DFT results

Formula & Case & Theory & Remark & IR intensity per cell with the field normal to the surface [km/mol] \\
\hline
a-SiO$_2$ (4.1 OH/nm²) & band of the antisymmetric deformation of CH3 bonded to C (mixed with the scissor of CH2 bonded to two C; 2 modes per cell) at the reacting site before the step O-H* + O-Si(nPr)Cl2* → (O)2Si(nPr)Cl* + HCl (earlier: Si(nPr)Cl3 binds at O-H and loses Cl as HCl), 1.5 nm² cell & r2SCAN+rVV10 & not checked against measurements; one small patch, and a learned potential made the glass & 2.2 \\